Calculated properties

Compound & Space group & Functional & Elastic constant C13 [GPa] & Elastic constant C33 [GPa] & Elastic constant C44 [GPa] & Poisson's ratio (Hill average) & Vickers hardness (empirical estimate) [GPa] & Longitudinal speed of sound in a polycrystal [km/s] \\
\hline
trigonal GaB$_2$N$_2$P & P3m1, no. 156 & PBEsol & 78.23 & 544.7 & 108.4 & 0.272 & 16.23 & 8.940 \\